Computed values

Compound, Symmetry, Theory, r2SCAN band gap with spin-orbit coupling [eV]
alpha-KAlH4, -, r2SCAN + spin-orbit coupling, 5.55
Na4OIBr, "I4mm, #107", r2SCAN + spin-orbit coupling, 2.82
C5H2S4, "P212121, #19", r2SCAN + spin-orbit coupling, 1.86
CsNaThO3, P21/m, r2SCAN + spin-orbit coupling, 3.18
ZrSnGe2O7, C2, r2SCAN + spin-orbit coupling, 3.30
RbZn(HSeO3)2Br, P2/c, r2SCAN + spin-orbit coupling, 4.66
Sr2ZnZrSe5, "Cmc21, #36", r2SCAN + spin-orbit coupling, 0.72
Sb2XeF12, "P21, #4", r2SCAN + spin-orbit coupling, 3.19